Relaxed structures from a DFT study of In on Si's site near the interface of amorphous SiO2 on amorphous InGaZnO4

They can include metastable forms and reference structures, such as a clean host or a free molecule. Learned potentials proposed many of the starting structures, and made any amorphous part.

A periodic cell (Ga40In41O300Si69Zn40, charge -1), relaxed in HSE06:
490
Lattice="11 11 0 -11 11 0 0 0 26.3236" pbc="T T T"
O -6.266 10.314 0.037
O 4.759 10.308 0.018
O -4.127 15.549 0.012
Si -1.706 10.066 0.094
Si 9.306 10.072 0.091
O -3.395 9.956 0.197
O 7.616 9.963 0.166
O -1.264 11.545 0.362
O 9.746 11.546 0.395
O -4.298 12.894 0.399
O 6.71 12.884 0.386
O 1.569 7.485 0.525
O 4.651 14.752 0.546
O 1.555 18.484 0.517
Zn 0.448 5.802 0.58
Zn -2.167 13.143 0.602
Zn 8.835 13.146 0.586
O -6.365 14.771 0.552
Zn 0.441 16.803 0.604
O 2.155 2.496 0.7
Ga -4.743 11.157 0.707
Ga 6.269 11.15 0.721
O 2.19 13.492 0.74
O -8.901 10.444 0.794
O 2.133 10.442 0.82
In -5.599 5.778 0.925
In 5.4 5.803 0.93
O -1.454 6.044 0.994
O -1.464 17.044 1.015
O -4.327 7.42 1.12
O 6.668 7.449 1.109
O -1.001 9.055 1.173
O -1.011 20.043 1.166
In -2.356 7.593 1.888
Ga 0.949 8.727 1.923
In -2.373 18.598 1.899
Ga 0.927 19.727 1.905
Zn 2.994 3.873 1.963
Zn 2.99 14.878 2.001
O -1.969 3.231 2.164
O 1.049 4.734 2.18
In -9.115 12.01 2.181
In 1.916 12.004 2.211
O -1.948 14.223 2.179
O 1.052 15.731 2.196
O -4.955 10.79 2.469
O 6.049 10.784 2.482
O 4.318 5.418 2.674
Zn -6.393 9.391 2.711
O 4.311 16.398 2.672
Ga -0.328 3.622 2.847
O -8.294 8.467 2.825
Zn 4.62 9.397 2.757
O 2.723 8.477 2.852
Ga -0.31 14.607 2.866
O -0.028 7.492 3.085
O 0.754 10.258 3.133
O -0.036 18.49 3.086
O 0.731 21.257 3.106
O 5.984 13.836 3.192
O -5.015 13.858 3.169
O 0.405 2.006 3.27
O -7.498 10.937 3.31
O 0.434 12.999 3.298
O 3.509 10.949 3.358
O -7.895 13.522 3.399
Zn -3.151 13.524 3.484
O 3.115 13.539 3.464
Zn 7.852 13.507 3.474
O -2.832 8.566 3.643
O 8.169 8.575 3.659
Zn 3.648 17.998 3.741
Zn 3.668 6.999 3.763
Zn -3.589 10.314 3.841
Ga -5.442 15.526 3.797
Ga 5.547 15.508 3.801
O -3.993 5.616 3.912
Zn 0.805 5.906 3.901
Zn 7.403 10.317 3.877
O -3.982 16.639 3.911
Zn 0.794 16.915 3.912
In -5.975 12.209 3.976
In 5.031 12.21 4.038
Ga -8.772 9.866 4.139
O -5.868 8.212 4.235
Ga 2.24 9.863 4.181
O -2.441 11.852 4.229
O 5.141 8.22 4.282
O 8.546 11.857 4.256
O -0.665 4.545 4.471
O -0.634 15.528 4.497
In -0.366 0.64 4.646
In -0.357 11.624 4.653
Zn -4.167 7.41 4.837
In -1.047 8.174 4.776
In -1.037 19.198 4.774
O 2.412 6.164 4.941
Zn 6.841 7.419 4.87
O 2.418 17.134 4.934
Ga -8.447 13.224 5.15
O -4.85 10.893 5.235
Ga 2.555 13.206 5.199
O 6.143 10.886 5.276
O -9.261 11.57 5.344
In -2.598 4.969 5.378
O 1.736 11.561 5.42
In -2.575 15.975 5.361
O -3.677 14.201 5.539
O -6.241 15.614 5.452
O 4.758 15.583 5.458
O 7.297 14.186 5.587
O -8.379 9.016 5.681
O 2.651 9.028 5.724
O -0.451 9.848 5.718
O -0.424 20.863 5.721
O -2.422 6.981 5.812
O -6.739 12.912 5.842
O -2.4 17.982 5.818
Zn -5.957 9.325 5.938
O 4.248 12.884 5.922
Zn 5.035 9.322 6.007
O 0.185 7.024 6.102
O 0.193 18.034 6.096
O 1.841 3.606 6.154
O -0.876 1.891 6.301
Zn -0.121 3.688 6.307
Ga 3.135 4.982 6.3
In -3.052 12.285 6.326
O -0.873 12.871 6.302
O 1.869 14.571 6.279
Zn -0.131 14.672 6.348
Ga 3.152 15.998 6.293
In 7.952 12.297 6.379
Ga 1.892 7.539 6.514
Ga 1.89 18.553 6.528
Ga -5.36 14.553 6.721
Ga 5.648 14.552 6.755
O -4.777 7.968 6.924
O 6.242 7.975 6.975
In -9.011 10.51 7.213
O -1.541 4.813 7.269
In 2.007 10.493 7.294
O -1.549 15.817 7.274
O 2.998 6.4 7.447
O -2.824 10.541 7.428
O 8.205 10.539 7.427
Ga -0.966 6.643 7.524
O -6.773 10.168 7.506
O -4.86 12.865 7.513
O 2.984 17.397 7.454
Ga -0.988 17.655 7.5
Zn -0.951 9.843 7.595
O 4.24 10.17 7.599
Ga -6.499 11.993 7.581
O 6.128 12.864 7.608
Zn -0.935 20.844 7.603
O -4.392 4.95 7.653
Ga 4.502 11.985 7.668
O -4.416 15.926 7.667
Ga -3.476 8.872 7.841
Ga 7.533 8.893 7.892
O -7.032 14.896 7.878
O 4.001 14.92 7.895
O -8.268 12.305 8.038
O -1.789 8.146 8.245
O 1.556 8.629 8.165
O 2.735 12.29 8.195
O -1.778 19.156 8.248
O 1.599 19.658 8.17
Zn -0.615 1.697 8.338
Zn -5.285 6.677 8.395
Zn 5.705 6.659 8.41
O -10.671 11.014 8.44
Zn -0.639 12.675 8.35
O -2.514 13.258 8.395
O 8.495 13.27 8.433
Ga 2.385 14.058 8.445
Ga 2.421 3 8.549
O 0.297 10.991 8.491
Ga -3.017 4.072 8.579
Ga -3.041 15.05 8.589
O 0.546 14.288 8.735
O 0.589 3.283 8.765
O 0.366 6.179 8.797
O 0.36 17.199 8.779
Ga -4.182 12.468 9.293
In 2.297 7.006 9.399
Ga 6.781 12.558 9.409
In 2.281 18.016 9.409
O -6.659 7.687 9.494
O 4.363 7.676 9.507
O -4.171 9.1 9.543
O -5.954 11.731 9.533
O 6.883 9.206 9.597
Ga -0.191 4.701 9.698
In -6.264 9.667 9.658
O 5.026 11.754 9.686
Ga -0.23 15.719 9.651
In 4.776 9.646 9.804
Zn -6.167 15.147 9.81
Zn 4.815 15.138 9.829
O -2.035 4.912 9.918
O -4.401 14.286 9.883
O 6.623 14.374 9.911
O -2.064 15.898 9.916
Zn 1.002 20.771 10.022
Zn 0.908 9.693 10.051
O 3.107 14.073 10.235
O -7.823 14.009 10.282
O -4.697 6.186 10.403
O -4.715 17.14 10.421
O 3.487 5.574 10.51
O 3.498 16.609 10.574
O 2.831 10.152 10.719
O -3.314 11.674 10.693
In -2.643 9.647 10.827
O -8.07 10.248 10.801
O 7.686 11.825 10.818
In 8.4 9.83 10.85
O 10.368 10.465 10.87
In 3.118 12.152 10.945
O -0.699 10.344 10.983
O 1.401 8.021 11.1
O 1.398 19.07 11.089
Ga -3.053 5.89 11.18
In -7.548 12.208 11.232
Ga -3.095 16.8 11.24
Ga -6.208 6.788 11.304
Ga 4.773 6.771 11.33
O 0.515 16.013 11.317
O 0.558 5.019 11.356
O -1.153 2.572 11.463
Zn 2.408 4.31 11.532
O -1.315 13.483 11.503
Zn 2.344 15.329 11.513
O -1.999 7.318 11.624
In -3.417 13.564 11.735
O -2.037 18.229 11.679
In 7.813 13.737 11.792
Ga -0.282 0.989 11.899
Ga -0.405 11.932 11.912
O 1.306 12.556 11.944
O 4.775 8.643 11.987
O 1.408 1.692 12.057
O -6.252 8.517 12.078
O -5.519 13.01 12.091
O 5.802 13.568 12.349
In 0.123 17.947 12.335
In 0.167 6.952 12.397
O -3.432 15.523 12.53
O -3.368 4.701 12.551
Zn -0.533 14.894 12.587
Zn -0.398 3.911 12.668
In 2.698 8.948 12.748
In -8.286 8.955 12.746
O -3.456 9.486 12.725
O 7.601 9.582 12.73
O 4.536 5.985 13.016
O 3.672 12.176 13.001
O 4.651 16.828 13.079
O 9.99 11.121 13.43
O -7.435 12.028 13.388
O 2.64 15.214 13.408
O 2.214 17.883 13.361
O 2.528 4.258 13.456
O 2.136 6.935 13.461
Zn -2.493 7.93 13.481
Ga 5.757 9.314 13.476
Si 5.163 12.607 13.511
Zn -2.509 18.977 13.467
Ga -5.252 9.157 13.564
Zn -3.123 11.163 13.631
O -1.042 11.185 13.616
Si -5.868 12.448 13.584
O -0.822 16.572 13.646
O -0.618 19.441 13.643
O -0.786 5.567 13.693
O -0.648 8.462 13.67
O 5.98 11.213 13.691
Zn 7.967 11.269 13.691
O -9.617 10.112 13.788
O 1.355 10.128 13.806
O -5.082 11.034 13.829
O -3.063 13.073 13.844
Si 3.188 5.73 13.879
In 5.991 15.286 13.865
Si 3.191 16.687 13.872
In 2.059 13.154 13.979
O 8.268 13.161 14.001
O 0.187 13.937 14.048
In 1.962 2.213 14.077
Si -0.156 20.903 14.144
O -0.106 2.754 14.191
Si -0.165 9.896 14.242
O -4.249 7.78 14.413
O 6.685 7.99 14.426
In -4.205 14.94 14.437
O 4.087 9.284 14.485
O -6.901 9.141 14.584
O -5.69 13.586 14.679
O 5.088 13.618 14.739
Si -1.506 2.584 14.998
In -1.382 13.311 15.06
Si -1.358 16.512 15.165
Si -1.214 5.484 15.252
O -2.247 15.184 15.424
O -2.367 17.788 15.389
O -4.594 5.328 15.516
O 3.441 5.694 15.482
O -4.753 16.546 15.478
O 3.452 16.691 15.471
O -1.881 4.051 15.584
O -2.298 6.665 15.554
Si -4.008 17.923 15.611
Si -3.945 6.75 15.655
O -0.669 21.021 15.696
O -0.642 9.901 15.807
O 2.08 12.959 15.977
Si -6.933 9.686 16.121
Si 4.054 9.694 16.066
O -8.89 13.096 16.056
O -1.272 1.549 16.212
O 0.101 5.676 16.153
O -0.108 16.561 16.171
O 5.377 10.589 16.305
O -5.583 10.536 16.375
O 2.742 10.49 16.525
O -8.219 10.575 16.492
O 7.891 10.792 16.529
O -3.053 10.655 16.693
Si 9.499 11.014 16.656
O -1.097 12.349 16.727
Si -1.434 10.806 16.898
Si 3.668 5.138 16.977
O -4.394 7.435 17.042
O -6.512 14.754 17.026
Si 3.575 16.136 16.991
O 6.678 7.541 17.066
O 4.203 8.434 17.053
O 4.357 14.747 17.052
O -6.844 8.471 17.175
Si -8.502 12.035 17.164
Si 2.45 11.968 17.154
Si -4.465 11.148 17.337
Si 6.493 11.206 17.266
O -4.655 12.765 17.39
O 6.284 12.805 17.383
O 2.18 4.961 17.633
Si 0.661 5.505 17.643
O 2.064 15.974 17.573
Si 0.513 16.412 17.637
Si -5.771 7.503 17.887
Si 5.268 7.539 17.865
Si -5.996 13.535 17.931
Si 4.928 13.534 17.921
O 4.533 6.114 17.953
O -7.181 12.449 18.025
O 3.772 12.415 18.004
O 4.439 17.105 17.968
O 9.962 10.756 18.171
O 0.616 6.99 18.302
O -9.68 11.904 18.26
O 1.292 11.853 18.274
O 0.428 17.883 18.323
O -0.962 10.45 18.407
O -0.322 4.532 18.498
O -0.369 15.351 18.49
O -4.604 10.588 18.848
O 6.424 10.589 18.764
Si -0.048 0.69 19.049
Si -0.021 11.566 19.138
O -0.878 2.057 19.28
O -5.272 8.066 19.334
O 5.698 8.122 19.323
O -0.904 12.896 19.426
O -5.603 14.1 19.403
O 5.316 14.094 19.398
O 2.621 8.13 19.639
O 2.5 19.008 19.61
Si 1.195 7.369 19.744
Si 1.041 18.31 19.74
Si -0.617 3.565 19.754
Si -0.622 14.428 19.793
Si -5.2 9.58 19.942
Si 5.847 9.633 19.919
O -6.747 9.884 20.327
O 4.337 9.975 20.413
O 3.146 3.94 20.46
O -10.723 10.999 20.462
O 3.127 15.086 20.461
O 0.081 19.368 20.495
O 1.424 6 20.555
O 0.205 8.341 20.571
O 0.431 10.981 20.569
O 1.211 16.976 20.623
O 0.67 3.506 20.717
O -1.872 4.085 20.66
O 0.697 14.423 20.719
Si -6.269 14.815 20.667
Si 4.7 14.84 20.666
O -1.849 15.022 20.695
O 5.274 5.327 20.875
Si -7.742 8.732 20.85
Si 3.357 8.801 20.92
O 5.326 16.32 20.889
Si 1.81 4.548 21.1
Si 1.747 15.549 21.126
O -4.367 9.735 21.304
O 6.737 9.772 21.253
Si 0.566 20.681 21.325
Si 0.663 9.652 21.421
O -6.998 7.576 21.719
O -8.876 9.483 21.717
O 4.088 7.62 21.758
O 2.217 9.475 21.84
O -5.993 13.966 22.01
O 4.95 13.964 22.002
Si -5.994 6.365 22.075
Si 5.039 6.366 22.084
Si -2.192 3.941 22.238
Si -2.149 14.928 22.278
O 6.501 6.919 22.428
O -4.564 6.973 22.463
O 7.533 13.993 22.485
O -3.432 14.003 22.558
O 1.943 4.718 22.694
O 1.901 15.698 22.719
O -0.196 20.813 22.719
O -2.117 8.001 22.823
O -0.161 9.751 22.784
Si -4.257 10.341 22.809
Si 6.746 10.345 22.783
O -2.099 19.024 22.838
O -2.505 5.383 22.949
O -4.909 11.814 22.926
O 6.064 11.807 22.888
O -0.866 3.418 22.994
Si -4.866 13.412 23.012
Si 6.104 13.406 22.976
O -0.824 14.399 23.029
O -2.426 16.39 22.969
O -2.664 10.562 23.065
O 8.32 10.588 23.115
Si -3.163 6.847 23.206
Si -3.118 17.843 23.209
O 4.394 5.535 23.344
O 4.363 16.52 23.326
Si -1.584 9.424 23.412
Si 9.42 9.456 23.414
O 6.088 9.332 23.83
Si 2.938 5.046 23.902
O -4.901 9.362 23.892
Si 2.917 16.038 23.908
O -5.216 13.9 24.518
O 5.793 13.889 24.494
Si -0.447 3.449 24.56
Si -0.434 14.444 24.601
O 2.385 6.329 24.74
O 2.381 17.329 24.74
O 0.725 2.367 24.802
O 2.971 3.676 24.776
O -3.407 6.88 24.817
O 2.965 14.678 24.797
O -3.393 17.883 24.815
O 0.727 13.358 24.871
O -1.374 9.356 25.001
O -1.317 20.391 24.995
O -8.168 9.071 25.076
O 2.83 9.078 25.082
O -8.04 11.908 25.092
O 2.972 11.913 25.116
O -0.121 4.94 25.155
O -0.11 15.936 25.19
O -1.87 3.179 25.323
O -1.87 14.186 25.344
Si 2.232 2.357 25.41
Si 2.245 13.357 25.447
In 6.205 8.434 25.623
In -2.298 5.26 25.658
Si 2.764 7.571 25.713
In -4.792 8.416 25.651
In -2.298 16.262 25.675
Si 2.76 18.567 25.716
Si -7.859 10.473 25.88
Si 3.157 10.472 25.891
Si -5.059 14.219 26.093
Si 5.95 14.206 26.072
O -6.688 7.273 26.201
O 4.319 7.281 26.186
O -4.122 4.539 26.311
